Calculated properties

crystal; space group; system; theory; remark; A_iso(¹⁹⁵Pt) [MHz]
wurtzite aluminium nitride; P63mc; Pt dopant on an Al site, charge +1, spin 1, about C3v symmetry, nucleus: Pt with 4 N at 2.03 to 2.05 Å, part of the defect and with the most spin; HSE; "transition-metal guests' couplings missed their lab check; much of the isotropic part may be the PAW potential's error; the orbital term is left out, and may be large"; -874